DFT results

rev-vdW-DF2 predicts that Zr2N2AtI [C2/c] has a ZrNAt–ZrNI mixing energy (Pmmn endmembers as reference) of -0.316 meV/atom. r2SCAN+rVV10 gives Zr4N4At3I [Fmm2] (remark: doubtful: it includes the strain energy of another functional's geometry) a ZrNAt–ZrNI mixing energy (Pmmn endmembers as reference) of -0.112 meV/atom.